{"formula": "CZTS", "sg": "I-42m", "case": "temperature: 600, doping: 20", "xc": "a constant relaxation time in r2SCAN with spin-orbit coupling", "Seebeck coefficient at 600 K and an electron concentration of 10²⁰ cm⁻³ in the constant relaxation time approximation [uV/K]": -92, "thermopower at 600 K for hole doping of 10²⁰ cm⁻³ within the constant scattering time approximation [uV/K]": 288}
{"formula": "Al1 H1 Si1 Sr1", "sg": "P3m1", "case": "temperature: 600, doping: 20", "xc": "a constant relaxation time in r2SCAN with spin-orbit coupling", "Seebeck coefficient at 600 K and an electron concentration of 10²⁰ cm⁻³ in the constant relaxation time approximation [uV/K]": -224, "thermopower at 600 K for hole doping of 10²⁰ cm⁻³ within the constant scattering time approximation [uV/K]": 185}
{"formula": "beta-cadmium uranate", "case": "temperature: 600, doping: 20", "xc": "a constant relaxation time in r2SCAN with spin-orbit coupling", "Seebeck coefficient at 600 K and an electron concentration of 10²⁰ cm⁻³ in the constant relaxation time approximation [uV/K]": -432, "thermopower at 600 K for hole doping of 10²⁰ cm⁻³ within the constant scattering time approximation [uV/K]": 424}
{"formula": "Cl2 Si1 Y2", "sg": "R-3m", "case": "temperature: 600, bands: hse06, doping: 20", "xc": "Boltzmann transport at a constant relaxation time (r2SCAN's bands fitted to HSE06's, with spin-orbit coupling)", "Seebeck coefficient at 600 K and an electron concentration of 10²⁰ cm⁻³ in the constant relaxation time approximation [uV/K]": -241, "conductivity effective mass at an electron concentration of 10²⁰ cm⁻³ and 600 K [m_0]": 0.36, "Fermi surface complexity factor at 600 K for an electron concentration of 10²⁰ cm⁻³": 8.3, "(S²σ)_max for electron doping (CRTA, τ = 10 fs, T = 600 K) [μW/(cm K²)]": 52.5, "n-type PF_max (best axis, 600 K, τ = 10 fs) [μW/(cm K²)]": 78.7, "ratio of the maximum n-type power factor along the best axis to the worst-axis power factor at the same carrier concentration and 600 K": 310.2}